Computed values

compound, system, method, remark, thermodynamically stable charge state for E_F at the GaN valence band maximum [e], stable charge q at the GaN conduction-band edge Fermi level position [e]
V_N–F pair near the SiO2/GaN heterointerface on the polar faces, "distance from interface 1 3.9 Å, within GaN, (0001) Ga-face in contact with SiO2", HISS, one site in one model; shallow levels aren't counted, 2, 0.00